Calculated properties

## BeSe [F-43m, No. 216], brittle cleavage parallel to the (110) crystallographic plane, cleavage across an interplanar gap of 1.83 Å, exposing Be and Se atoms on each side
r2SCAN results
rigid decohesion energy at an opening of 1.05 Å: 1.301 J/m^2
rigid decohesion energy at an opening of 1.4 Å: 1.618 J/m^2
rigid decohesion energy at an opening of 1.9 Å: 1.876 J/m^2
rigid decohesion energy at an opening of 2.6 Å: 2.034 J/m^2
rigid decohesion energy at an opening of 3.6 Å: 2.102 J/m^2
ideal work of separation (rigid, fully separated): 2.122 J/m^2